Relaxed structures from a DFT study of W on Si's site at the C core of the Lomer edge dislocation in SiC (F-43m)

They can include metastable forms and reference structures, such as a clean host or a free molecule. Learned potentials proposed many of the starting structures, and made any amorphous part.

The defect in the dipole's cell (C280Si279W), relaxed in r2SCAN:
560
Lattice="15.3561 -15.482 -1.5404 15.3562 15.482 1.5401 0 0 12.3218" pbc="T T T"
Si 15.32 -13.822 0.001
C 13.92 -12.653 0.001
C 16.972 -12.726 0
Si 15.759 -9.396 0.001
Si 18.834 -9.444 0.001
Si 12.755 -9.319 0.003
Si 9.751 -9.183 0.032
C 20.435 -8.355 0
C 14.285 -8.263 0.001
C 17.319 -8.305 0.001
C 8.187 -8.208 -0.004
C 11.288 -8.198 0.006
Si 6.648 -5.16 0
Si 9.728 -5.16 -0.001
Si 12.741 -5.067 0
Si 15.738 -4.987 0.001
Si 18.824 -4.951 0.001
Si 21.966 -4.886 0.001
Si 25.118 -4.885 0
C 8.188 -4.18 -0.001
C 5.177 -4.06 0
C 11.199 -4.061 -0.001
C 14.169 -3.905 0
C 17.219 -3.86 0
C 20.342 -3.792 0.001
C 26.746 -3.79 0
C 23.543 -3.694 0
Si 7.039 -1.039 0
Si 9.339 -1.039 0
Si 4.179 -0.676 0
Si 12.2 -0.676 0
Si 1.126 -0.583 0
Si 15.252 -0.583 0
Si 18.353 -0.521 0
Si 28.735 -0.518 0
Si 21.546 -0.375 0.001
Si 25.539 -0.373 0
C 15.068 -14.906 1.541
Si 14.081 -11.565 1.542
Si 17.128 -11.632 1.541
C 18.762 -10.562 1.541
C 15.668 -10.49 1.541
C 12.68 -10.375 1.541
Si 8.187 -7.18 1.545
Si 11.284 -7.176 1.547
Si 14.296 -7.193 1.542
Si 17.331 -7.192 1.541
Si 20.438 -7.204 1.541
Si 23.543 -7.208 1.54
C 6.639 -6.179 1.539
C 9.736 -6.18 1.539
C 12.786 -6.113 1.542
C 15.793 -6.081 1.541
C 18.87 -6.076 1.541
C 21.989 -6.038 1.541
Si 8.189 -3.174 1.54
Si 5.25 -3.015 1.54
Si 11.128 -3.015 1.54
Si 14.045 -2.819 1.54
Si 17.098 -2.757 1.541
Si 20.254 -2.668 1.541
Si 26.831 -2.668 1.54
Si 23.54 -2.54 1.541
C 6.772 -2.05 1.54
C 9.605 -2.051 1.54
C 3.929 -1.759 1.54
C 12.448 -1.759 1.54
C 15.469 -1.67 1.54
C 18.563 -1.612 1.541
C 28.527 -1.61 1.54
C 21.774 -1.48 1.541
C 25.314 -1.478 1.541
Si 6.238 1.435 1.54
Si 10.141 1.434 1.54
Si 3.052 1.597 1.541
Si 13.325 1.597 1.54
Si 16.41 1.66 1.541
Si 19.425 1.75 1.545
Si 27.659 1.751 1.545
C 8.187 2.407 1.54
C 4.782 2.653 1.541
C 11.594 2.654 1.539
C 14.76 2.757 1.54
C 17.81 2.829 1.54
C 20.699 3.041 1.546
C 26.387 3.042 1.545
Si 6.624 5.943 1.541
Si 9.751 5.942 1.54
Si 12.896 6.038 1.54
Si 15.971 6.085 1.54
Si 18.974 6.162 1.544
C 8.187 7.109 1.54
C 11.296 7.128 1.54
C 14.411 7.179 1.54
C 17.445 7.22 1.541
C 20.441 7.284 1.546
Si 18.991 10.414 1.54
Si 12.906 10.532 1.54
Si 15.994 10.494 1.54
C 14.513 11.624 1.54
C 17.563 11.578 1.54
Si 22.241 2.057 1.553
Si 24.843 2.058 1.553
Si 21.978 6.299 1.572
C 23.542 3.303 1.657
Si 15.317 -13.82 3.081
C 13.917 -12.652 3.081
C 16.97 -12.726 3.081
Si 15.754 -9.397 3.081
Si 18.832 -9.444 3.081
Si 12.744 -9.317 3.082
Si 9.737 -9.194 3.091
C 20.434 -8.355 3.081
C 14.281 -8.264 3.081
C 17.317 -8.306 3.081
C 8.187 -8.194 3.082
C 11.278 -8.201 3.083
Si 6.648 -5.159 3.08
Si 9.728 -5.159 3.08
Si 12.742 -5.066 3.082
Si 15.738 -4.987 3.081
Si 18.824 -4.951 3.081
Si 21.966 -4.886 3.081
Si 25.118 -4.885 3.08
C 8.188 -4.179 3.08
C 5.177 -4.059 3.08
C 11.199 -4.06 3.08
C 14.17 -3.904 3.081
C 17.219 -3.86 3.081
C 20.341 -3.793 3.081
C 26.746 -3.791 3.08
C 23.543 -3.695 3.081
Si 7.039 -1.04 3.08
Si 9.339 -1.039 3.08
Si 4.179 -0.677 3.081
Si 12.2 -0.677 3.08
Si 1.127 -0.583 3.081
Si 15.251 -0.583 3.081
Si 18.353 -0.522 3.082
Si 28.735 -0.519 3.082
Si 21.544 -0.38 3.086
Si 25.541 -0.377 3.086
C 5.898 0.375 3.081
C 10.479 0.375 3.08
C 2.8 0.514 3.081
C 13.578 0.514 3.08
C 16.665 0.576 3.081
C 19.759 0.671 3.083
C 27.329 0.672 3.083
C 22.725 1.057 3.093
C 24.361 1.057 3.093
Si 8.188 3.577 3.08
Si 4.911 3.76 3.081
Si 11.466 3.761 3.08
Si 14.602 3.849 3.08
Si 17.648 3.916 3.082
Si 20.599 4.097 3.087
Si 26.485 4.099 3.087
C 6.597 4.781 3.081
C 9.777 4.781 3.08
C 12.968 4.921 3.08
C 16.062 4.993 3.08
C 19.049 5.107 3.081
C 22.004 5.277 3.093
C 25.081 5.277 3.093
Si 11.293 8.278 3.08
Si 14.4 8.29 3.08
Si 17.435 8.288 3.082
Si 20.446 8.306 3.088
C 9.741 9.445 3.08
C 12.86 9.408 3.08
C 15.938 9.402 3.081
C 18.945 9.369 3.082
Si 14.634 12.724 3.08
Si 17.689 12.663 3.08
C 16.265 13.813 3.08
Si 23.542 4.316 3.153
C 15.067 -14.905 4.621
Si 14.078 -11.564 4.621
Si 17.127 -11.632 4.621
C 18.761 -10.562 4.621
C 15.666 -10.49 4.621
C 12.679 -10.374 4.621
Si 8.187 -7.176 4.621
Si 11.281 -7.177 4.621
Si 14.293 -7.193 4.621
Si 17.33 -7.192 4.621
Si 20.437 -7.204 4.621
Si 23.543 -7.209 4.621
C 6.638 -6.175 4.621
C 9.736 -6.176 4.621
C 12.784 -6.114 4.621
C 15.792 -6.082 4.621
C 18.87 -6.077 4.621
C 21.989 -6.038 4.621
Si 8.189 -3.174 4.621
Si 5.25 -3.015 4.621
Si 11.127 -3.015 4.621
Si 14.045 -2.818 4.621
Si 17.098 -2.758 4.622
Si 20.254 -2.67 4.622
Si 26.832 -2.671 4.621
Si 23.54 -2.542 4.622
C 6.772 -2.05 4.621
C 9.605 -2.051 4.621
C 3.929 -1.759 4.621
C 12.448 -1.759 4.621
C 15.469 -1.67 4.621
C 18.563 -1.614 4.622
C 28.527 -1.612 4.621
C 21.772 -1.486 4.623
C 25.316 -1.485 4.623
Si 6.238 1.435 4.621
Si 10.142 1.434 4.62
Si 3.051 1.598 4.621
Si 13.326 1.597 4.62
Si 16.413 1.661 4.621
Si 19.431 1.756 4.622
Si 27.653 1.757 4.623
Si 22.25 2.08 4.63
Si 24.833 2.081 4.629
C 8.187 2.407 4.62
C 4.781 2.653 4.621
C 11.595 2.654 4.62
C 14.761 2.758 4.62
C 17.813 2.83 4.62
C 20.7 3.046 4.622
C 26.385 3.046 4.622
C 23.542 3.318 4.647
Si 6.624 5.943 4.621
Si 9.751 5.942 4.62
Si 12.898 6.038 4.62
Si 15.976 6.084 4.62
Si 18.985 6.164 4.622
Si 21.992 6.288 4.631
C 8.187 7.109 4.621
C 11.297 7.128 4.62
C 14.413 7.178 4.62
C 17.449 7.219 4.621
C 20.452 7.281 4.623
Si 18.99 10.416 4.622
Si 12.907 10.532 4.62
Si 15.995 10.494 4.621
C 14.513 11.624 4.621
C 17.563 11.579 4.621
Si 15.317 -13.82 6.161
C 13.917 -12.652 6.161
C 16.97 -12.725 6.161
Si 15.754 -9.396 6.161
Si 18.832 -9.444 6.161
Si 12.744 -9.317 6.16
Si 9.737 -9.194 6.151
C 20.434 -8.355 6.161
C 14.281 -8.264 6.161
C 17.317 -8.305 6.161
C 8.187 -8.194 6.159
C 11.278 -8.201 6.158
Si 6.648 -5.159 6.161
Si 9.728 -5.159 6.161
Si 12.742 -5.066 6.16
Si 15.737 -4.988 6.161
Si 18.824 -4.952 6.161
Si 21.966 -4.886 6.161
Si 25.118 -4.886 6.161
C 8.188 -4.179 6.162
C 5.177 -4.059 6.162
C 11.199 -4.06 6.162
C 14.169 -3.904 6.161
C 17.219 -3.861 6.161
C 20.34 -3.795 6.161
C 26.747 -3.793 6.161
C 23.543 -3.696 6.161
Si 7.039 -1.039 6.161
Si 9.339 -1.039 6.161
Si 4.179 -0.676 6.161
Si 12.201 -0.677 6.161
Si 1.126 -0.582 6.161
Si 15.252 -0.583 6.161
Si 18.354 -0.52 6.161
Si 28.734 -0.517 6.161
Si 21.547 -0.375 6.162
Si 25.538 -0.374 6.161
C 5.898 0.375 6.161
C 10.479 0.375 6.16
C 2.799 0.515 6.162
C 13.578 0.515 6.16
C 16.665 0.577 6.161
C 19.76 0.673 6.161
C 27.328 0.674 6.161
C 22.724 1.06 6.161
C 24.362 1.061 6.161
Si 8.188 3.577 6.161
Si 4.91 3.761 6.161
Si 11.466 3.761 6.16
Si 14.604 3.85 6.16
Si 17.651 3.916 6.16
Si 20.603 4.1 6.161
Si 26.481 4.101 6.161
Si 23.542 4.297 6.161
C 6.596 4.781 6.161
C 9.777 4.781 6.16
C 12.969 4.921 6.16
C 16.064 4.993 6.16
C 19.05 5.108 6.161
C 22.009 5.274 6.161
C 25.076 5.274 6.161
Si 11.293 8.278 6.16
Si 14.401 8.289 6.16
Si 17.437 8.288 6.161
Si 20.45 8.304 6.161
C 9.742 9.445 6.161
C 12.861 9.407 6.16
C 15.939 9.401 6.161
C 18.947 9.369 6.161
Si 14.634 12.724 6.161
Si 17.688 12.663 6.161
C 16.265 13.814 6.161
C 15.068 -14.906 7.701
Si 14.081 -11.565 7.7
Si 17.128 -11.632 7.701
C 18.762 -10.562 7.702
C 15.668 -10.49 7.702
C 12.68 -10.375 7.701
Si 8.187 -7.18 7.697
Si 11.284 -7.176 7.694
Si 14.295 -7.193 7.7
Si 17.331 -7.192 7.701
Si 20.437 -7.204 7.702
Si 23.543 -7.209 7.701
C 6.639 -6.179 7.703
C 9.736 -6.18 7.703
C 12.786 -6.113 7.7
C 15.793 -6.082 7.701
C 18.87 -6.076 7.702
C 21.989 -6.038 7.702
Si 8.189 -3.174 7.702
Si 5.25 -3.015 7.702
Si 11.127 -3.015 7.702
Si 14.045 -2.819 7.701
Si 17.098 -2.758 7.701
Si 20.253 -2.67 7.701
Si 26.832 -2.671 7.7
Si 23.54 -2.542 7.701
C 6.772 -2.05 7.702
C 9.605 -2.05 7.702
C 3.929 -1.759 7.702
C 12.448 -1.759 7.701
C 15.469 -1.67 7.701
C 18.563 -1.614 7.701
C 28.527 -1.612 7.701
C 21.772 -1.486 7.7
C 25.316 -1.485 7.7
Si 6.238 1.435 7.701
Si 10.142 1.434 7.701
Si 3.051 1.598 7.702
Si 13.326 1.597 7.7
Si 16.413 1.661 7.7
Si 19.431 1.756 7.7
Si 27.653 1.757 7.7
Si 22.25 2.08 7.693
Si 24.833 2.081 7.693
C 8.186 2.407 7.701
C 4.781 2.654 7.702
C 11.595 2.654 7.7
C 14.761 2.758 7.7
C 17.813 2.83 7.7
C 20.7 3.046 7.7
C 26.386 3.046 7.7
C 23.542 3.317 7.676
Si 6.624 5.943 7.701
Si 9.751 5.942 7.701
Si 12.898 6.038 7.7
Si 15.976 6.085 7.7
Si 18.985 6.164 7.7
Si 21.992 6.288 7.691
C 8.187 7.109 7.701
C 11.297 7.128 7.701
C 14.413 7.178 7.7
C 17.449 7.219 7.701
C 20.452 7.281 7.699
Si 18.99 10.416 7.7
Si 12.907 10.531 7.701
Si 15.995 10.494 7.701
C 14.514 11.623 7.701
C 17.563 11.579 7.701
Si 15.32 -13.822 9.24
C 13.92 -12.653 9.241
C 16.972 -12.726 9.242
Si 15.759 -9.396 9.241
Si 18.834 -9.444 9.242
Si 12.755 -9.319 9.238
Si 9.75 -9.183 9.21
C 20.435 -8.355 9.242
C 14.285 -8.263 9.241
C 17.319 -8.305 9.242
C 8.187 -8.208 9.246
C 11.288 -8.198 9.236
Si 6.648 -5.16 9.242
Si 9.728 -5.16 9.242
Si 12.741 -5.067 9.241
Si 15.738 -4.987 9.242
Si 18.824 -4.951 9.242
Si 21.966 -4.886 9.242
Si 25.118 -4.885 9.242
C 8.188 -4.18 9.242
C 5.177 -4.06 9.242
C 11.199 -4.061 9.242
C 14.169 -3.905 9.242
C 17.219 -3.86 9.242
C 20.341 -3.793 9.242
C 26.746 -3.791 9.242
C 23.543 -3.695 9.242
Si 7.039 -1.039 9.242
Si 9.339 -1.039 9.241
Si 4.179 -0.676 9.242
Si 12.2 -0.676 9.241
Si 1.127 -0.583 9.241
Si 15.251 -0.584 9.241
Si 18.352 -0.522 9.24
Si 28.735 -0.519 9.24
Si 21.543 -0.379 9.237
Si 25.541 -0.377 9.236
C 5.898 0.375 9.242
C 10.479 0.375 9.241
C 2.799 0.514 9.242
C 13.578 0.515 9.24
C 16.665 0.576 9.24
C 19.759 0.671 9.239
C 27.328 0.672 9.239
C 22.725 1.057 9.23
C 24.361 1.057 9.23
Si 8.188 3.577 9.241
Si 4.911 3.761 9.242
Si 11.466 3.761 9.241
Si 14.602 3.849 9.24
Si 17.648 3.916 9.24
Si 20.599 4.097 9.235
Si 26.485 4.099 9.235
Si 23.542 4.316 9.17
C 6.597 4.781 9.242
C 9.777 4.781 9.241
C 12.968 4.921 9.24
C 16.062 4.993 9.241
C 19.049 5.107 9.241
C 22.004 5.277 9.23
C 25.081 5.277 9.229
Si 11.293 8.278 9.241
Si 14.4 8.29 9.241
Si 17.435 8.288 9.24
Si 20.446 8.305 9.235
C 9.742 9.445 9.241
C 12.861 9.407 9.241
C 15.938 9.402 9.241
C 18.945 9.369 9.24
Si 14.634 12.723 9.241
Si 17.689 12.663 9.241
C 16.265 13.813 9.241
C 23.542 3.303 10.666
C 15.068 -14.905 10.782
Si 14.103 -11.568 10.782
Si 17.136 -11.633 10.782
C 18.766 -10.562 10.782
C 15.68 -10.489 10.782
C 12.714 -10.375 10.782
Si 8.187 -7.182 10.782
Si 11.282 -7.18 10.782
Si 14.296 -7.193 10.782
Si 17.331 -7.192 10.782
Si 20.438 -7.204 10.782
Si 23.543 -7.208 10.782
C 6.639 -6.182 10.782
C 9.735 -6.182 10.782
C 12.784 -6.117 10.782
C 15.793 -6.082 10.782
C 18.871 -6.076 10.782
C 21.989 -6.038 10.782
Si 8.188 -3.174 10.782
Si 5.25 -3.015 10.782
Si 11.128 -3.015 10.781
Si 14.045 -2.819 10.782
Si 17.098 -2.758 10.782
Si 20.254 -2.668 10.783
Si 26.831 -2.668 10.782
Si 23.54 -2.54 10.782
C 6.772 -2.05 10.782
C 9.605 -2.05 10.781
C 3.929 -1.759 10.782
C 12.448 -1.759 10.781
C 15.469 -1.67 10.781
C 18.563 -1.612 10.782
C 28.527 -1.61 10.782
C 21.774 -1.48 10.782
C 25.314 -1.478 10.782
Si 6.238 1.435 10.782
Si 10.141 1.434 10.781
Si 3.052 1.597 10.782
Si 13.325 1.597 10.781
Si 16.41 1.66 10.78
Si 19.425 1.75 10.777
Si 27.659 1.751 10.777
Si 22.241 2.057 10.77
Si 24.843 2.058 10.769
C 8.187 2.407 10.781
C 4.782 2.653 10.782
C 11.594 2.654 10.781
C 14.76 2.757 10.781
C 17.81 2.83 10.78
C 20.699 3.041 10.777
C 26.387 3.042 10.777
Si 6.624 5.943 10.782
Si 9.751 5.942 10.781
Si 12.896 6.038 10.781
Si 15.971 6.085 10.78
Si 18.974 6.162 10.779
Si 21.978 6.299 10.75
C 8.187 7.109 10.782
C 11.296 7.128 10.781
C 14.411 7.179 10.781
C 17.445 7.22 10.781
C 20.441 7.284 10.776
Si 18.991 10.414 10.782
Si 12.907 10.532 10.782
Si 15.995 10.494 10.781
C 14.513 11.623 10.782
C 17.564 11.578 10.782
C 5.898 0.375 12.322
C 10.479 0.375 12.321
C 2.8 0.514 12.322
C 13.578 0.515 12.321
C 16.665 0.577 12.321
C 19.76 0.674 12.322
C 27.328 0.675 12.322
C 22.725 1.078 12.322
C 24.361 1.079 12.322
Si 8.188 3.577 12.322
Si 4.913 3.76 12.322
Si 11.463 3.761 12.321
Si 14.595 3.849 12.321
Si 17.626 3.912 12.321
Si 20.535 4.069 12.322
Si 26.549 4.071 12.322
W 23.541 4.309 12.322
C 6.598 4.781 12.322
C 9.776 4.781 12.321
C 12.964 4.921 12.321
C 16.05 4.994 12.321
C 19.015 5.108 12.322
C 21.88 5.311 12.322
C 25.204 5.31 12.322
Si 11.292 8.278 12.322
Si 14.399 8.29 12.321
Si 17.435 8.288 12.322
Si 20.449 8.301 12.322
C 9.741 9.445 12.322
C 12.86 9.408 12.322
C 15.938 9.402 12.322
C 18.947 9.366 12.322
Si 14.634 12.724 12.322
Si 17.689 12.663 12.322
C 16.265 13.813 12.322
